Task: estimate the B2GP-PLYP-D3(BJ)//ωB97X-D3(BJ) result for the gas-phase ion-pair formation e⁻ + ZnCl(OMe) → Zn(OMe)⁺ + Cl⁻ + e⁻ (remark: not checked against measurements).
Answer: thermochemical threshold energy at 0 K 9.24 eV

Q: What does r2SCAN+rVV10 with PBEsol's Born charges and ε∞ give for CaZrO3 with the perovskite structure ((001) thin film, +2% in-plane biaxial strain, P21/m, pseudocubic setting with a ≤ b, single domain, clamped cell, 0 K) (remark: not checked against measurements)?
A: The permittivity between fields of ±1 MV/cm (normal to the film) is 26.6, the polarization induced by 1 MV/cm (normal to the film) is 2.26 μC/cm² and the energy density stored at 1 MV/cm (normal to the film) is 1.13 J/cm³.

Task: estimate the transition-state theory on r2SCAN+rVV10 (no better than guessing on published processes) result for the initial uptake of (diisopropylamino)silane with no inhibitor on bare Cu(111) versus amorphous SiO2 with 4.1 OH per nm² (precursor at 10 Pa) (remark: this method missed its lab check on sticking probabilities; first steps on ideal surfaces, not a film's selectivity; one patch of a glass that a learned potential made; the reference surface relaxed to a lower form; the slab has a lower form; this approach missed its lab check on selectivity; uptake on Cu(111) may be too high).
Answer: log10 of the uptake rate on Cu(111) over that on SiO2 (150 °C) 0.0, log10 of the uptake rate on Cu(111) over that on SiO2 (250 °C) 0.4 and log10 of the uptake rate on Cu(111) over that on SiO2 (350 °C) 1.2

Task: estimate the r2SCAN result for the coherent twin boundary on (111) in BP (F-43m) (a rotation twin, repeated every 34 Å) (remark: not checked against measurements; a shift away from the gap comes only from the repetition).
Answer: calculated band gap narrowing -0.032 eV, valence band edge relative to the perfect crystal's 0.024 eV and conduction band edge relative to the perfect crystal's 0.057 eV